Computed values

Task: estimate the r²SCAN result for the N-O pair (interstitial N and interstitial O) in Ru (P63/mmc) (96-site supercell, 3.16 Å apart, sharing 1 host neighbour, N beside 6 Ru, O beside 4 Ru) (remark: not checked against measurements).
Answer: binding energy of the complex (positive if association is favoured) -0.160 eV

Q: What does HSE06 on r2SCAN+rVV10 geometries give for tetragonal (P42/nmc) HfO2 with Be on 3.12% of the cation sites and compensating vacancies on 1.56% of the O sites (clamped to the polar phase's (111) plane at 0% biaxial strain, in its own lowest orientation, one quasi-random Hf31BeO63 cell) (remark: the same calculation in r2SCAN+rVV10 missed its lab check; the tetragonal cell is distorted, and is tetragonal only on average)?
A: The energy above the polar Pca2_1 film is 28.3 meV per formula unit.

Q: What does rev-vdW-DF2 give for CH2CHC adsorbed on Rh(100) (remark: this method missed its lab check)?
A: The energy of formation from CH4(g) and H2(g) is 2.30 eV.

Q: What does r²SCAN give for one additional He atom incorporated in an amorphous Ti37Al27C36 matrix (in one cell, at the most stable site, with nearby atoms Ti 1.99, C 2.57, C 2.63 Å away) (remark: a most stable site has a host atom moved to another place, and a lower one may have been missed; a learned potential made the glass)?
A: The He net atomic charge (Bader partitioning) is -0.10 e, the rough estimate of the partial volume of helium is 7.3 Å^3 and the largest displacement of any host atom (here Al) is 3.27 Å.

Q: What does r²SCAN give for Re_Ti in rutile titanium dioxide (remark: the spin is unsure)?
A: The Re site-projected magnetic moment inside the PAW augmentation sphere, defect charge +1 is 1.52 μ_B, the Re site-projected magnetic moment inside the PAW augmentation sphere, defect charge 0 is 2.23 μ_B and the Re site-projected magnetic moment inside the PAW augmentation sphere, defect charge -1 is 1.59 μ_B.

Task: estimate the r2SCAN-D4/SMD//B3LYP-D4 result for H3O⁺-assisted cleavage of the Si–O bond by H3PO4 in water for the Si(OH)3-OSiH3 cluster model of SiO2 (associative mechanism, 3 additional explicit waters, preformed etchant complex at 1 mol/L) (remark: this method missed its lab check; a lower path may exist).
Answer: Gibbs free energy barrier at 25 °C (largest rise from the reactants or any preceding minimum) 72.7 kJ/mol and log10 of the reaction rate per bond in 1/s from the Eyring equation at 25 °C with the preassociated etchant complex at 1 M 0.1

Task: estimate the r2SCAN with HSE06 band edges result for K_Ge in zincblende GeSi (F-43m, no. 216) (remark: not converged with the cell's size; a charge may not be stable).
Answer: (0/+1) CTL above the VBM 0.07 eV and (0/+1) CTL below the CBM 1.03 eV

Task: estimate the G0W0@ωB97X-D3(BJ)//ωB97X-D3(BJ) result for gaseous TaOI2 (name: diiodooxotantalum) (remark: not checked against measurements).
Answer: ionization energy of occupied level 7, counted from the highest, degenerate levels grouped 12.5 eV, ionization energy of occupied level 8, counted from the highest, degenerate levels grouped 12.7 eV, ionization energy of occupied level 9, counted from the highest, degenerate levels grouped 13.0 eV, ionization energy of occupied level 10, counted from the highest, degenerate levels grouped 13.0 eV, ionization energy of occupied level 11, counted from the highest, degenerate levels grouped 21.3 eV and ionization energy of occupied level 12, counted from the highest, degenerate levels grouped 27.8 eV

Q: What does r2SCAN+rVV10 give for an unsupported (110) nanosheet comprising 8 cationic layers of m-HfO2 (P21/c) (NH substituted for O on both faces, 3 per face per 38 Å² cell) (remark: not checked against measurements)?
A: The interlayer relaxation between cation layers 1 and 2 relative to the bulk (numbered from the surface, averaged over both faces) is -10.3 %, the interlayer relaxation between cation layers 2 and 3 relative to the bulk (numbered from the surface, averaged over both faces) is 2.0 %, the interlayer relaxation between cation layers 3 and 4 relative to the bulk (numbered from the surface, averaged over both faces) is -2.4 % and the interlayer relaxation between cation layers 4 and 5 relative to the bulk (numbered from the surface, averaged over both faces) is 1.4 %.

Task: estimate the rev-vdW-DF2 result for the band of the O-C stretch of CH3 bonded to O (mixed with the Hf-O stretch of O bonded to C and Hf; the highest in wavenumber of 3 such; one mode per cell) at the reacting site before the step O-Hf(OMe)3* + H2O → O-Hf(OH)(OMe)2* + MeOH (earlier: Hf(OMe)4 monomer binds at O-H and loses OMe as MeOH) on alpha-cristobalite SiO2 (101) surface carrying 4.9 × 10¹⁴ single silanols/cm² (1.6 nm² supercell) (remark: not checked against measurements).
Answer: IR intensity per cell from the dynamic dipole normal to the surface 150 km/mol

Task: estimate the r2SCAN+rVV10 result for a C atom (bonded to O and Co; one of 6 alike) of intact adsorbed dicobalt hexacarbonyl tert-butylacetylene on hydroxylated monoclinic ZrO2(-111), with 4.5 bridging OH per nm² (coverage 0.75 per nm²) (remark: at best metastable, as a reacted form is lower).
Answer: bond distance R(C–O) 1.15 Å, bond distance R(C–Co) 1.78 Å and height above the topmost non-hydrogen atom of the adsorbate-free surface 2.2 Å

Q: What does r²SCAN give for an O atom (bonded to 3 In and 1 Zn; 3.96 Å from the defect) at interstitial H (charge +1; as a hydroxyl; nearest metals In at 2.6 Å, In at 2.6 Å, In at 2.8 Å, Zn at 2.9 Å and Zn at 3.1 Å) in amorphous In-Zn mixed oxide with a molar In-to-Zn ratio of 1:1 (remark: not checked against measurements; a learned potential made the glass; without the cell's charged background, about 0.2 eV higher per unit of positive charge; with the core hole its sign may differ)?
A: The initial-state oxygen 1s core-electron binding energy minus its mean value in the film without defects is 0.03 eV and the initial-state O 1s core-level binding energy shift relative to the same atom in the defect-free structure is 0.22 eV.

Task: estimate the r²SCAN result for a defect pair of chlorine substituting for carbon and vanadium substituting for silicon in 4H-silicon carbide (P63mc, no. 186) (lowest-energy configuration for each charge state) (remark: not checked against measurements).
Answer: relaxation volume in charge state +2 with the Fermi level at the valence band maximum 13.8 Å^3, relaxation volume of the defect with charge +2, electron chemical potential at the CBM 14.5 Å^3, biaxial strain coefficient of the formation energy ((001) plane, tensile strain positive) in charge state +2, Fermi energy at the valence-band maximum -534 meV/% and strain derivative of the defect formation energy under uniaxial tension along [100], charge state +2, Fermi level at the VBM -213 meV/%

Q: What does HSE06 ΔSCF on r2SCAN+rVV10 geometries give for a C atom (in C2H4; bonded to 2 H and C, and to Si of the surface; one of 2 alike) of reacted C2H4 (inserted into a surface Si-Si bond) on Si(100)-(2×1), with one NH2 and one H on each dimer, and every NH2 on the same side of the row (coverage 0.85 per nm²) (remark: other products may be lower)?
A: The C 1s core-level binding energy (CLBE, from the surface's pre-adsorption vacuum level, aligned to one measured peak) is 288.40 eV.

Task: estimate the r²SCAN result for Al substituting for Co at the coincidence interface of Si-terminated CoSi2(111) with bcc Ta(110) (energetically preferred site, coverage of one solute per 1.22 nm², surface cells matched 5:8, misorientation 24.7°, Ta in-plane strains 0.5% and -1.5%) (remark: an idealized interface, with no sites tried inside the Ta).
Answer: distance from the Al solute to the nearest Si atom 2.50 Å, distance from the Al solute to the nearest Ta atom 2.73 Å, distance from the Al solute to the nearest Co atom 3.42 Å, q_Bader of the Al solute 1.52 e and Voronoi volume V_V of solute Al 15.1 Å^3

Q: What does binary-encounter-Bethe (BEB) theory on G0W0 levels//ωB97X-D3(BJ) give for gaseous COBr2 (name: carbonyl bromide) (remark: not checked against measurements)?
A: The Maxwellian-averaged ionization rate coefficient at an electron temperature of 2 eV is 2.3e-16 m³/s, the Maxwellian-averaged ionization rate coefficient at an electron temperature of 3 eV is 2.1e-15 m³/s, the Maxwellian-averaged ionization rate coefficient at an electron temperature of 5 eV is 1.5e-14 m³/s and the Maxwellian-averaged ionization rate coefficient at an electron temperature of 10 eV is 7.7e-14 m³/s.